{"compound": "monoclinic AlTaO4", "space_group": "C2/m", "method": "r²SCAN", "high-frequency dielectric constant ε_∞": 3.65, "frequency of the lowest Γ-point optical mode [cm-1]": 97, "max. Gamma-point phonon frequency (incl. LO/TO splitting) [cm-1]": 1054}
{"compound": "orthorhombic KBa2AlO4", "space_group": "Pnma", "method": "HSE", "calculated smallest direct band-gap energy E_g,dir [eV]": 5.26}